We ran WC on ScInO3 [P3m1, #156] and found that its calculated smallest direct gap is 2.221 eV.
We ran PBEsol on PdCo2Fe3 [P4/mmm, #123] (remark: doubtful: it includes the strain energy of another functional's geometry) and found that its formation energy is 0.02 eV per atom.
We ran PBE+D3(BJ) on B8 aluminum arsenide and found that its longitudinal speed of sound in a polycrystal is 5.527 km/s, its transverse speed of sound in a polycrystal is 2.918 km/s and its elastic Debye temperature is 371.2 K. Experiment gives AlAs (F-43m) a longitudinal speed of sound of 5.7 km/s (approximate, derived from GaAs/AlAs superlattice line frequencies with elastic model, along growth axis, Raman folded acoustic phonons). Experiment gives AlAs (cubic, F-43m) a Debye temperature of 417 K (300 K).
When AlGaN2 [P3m1] (-3% biaxial strain in the (11-20) plane, other dimensions held) is calculated with HSE06@PBE, the calculated band gap is 4.70 eV.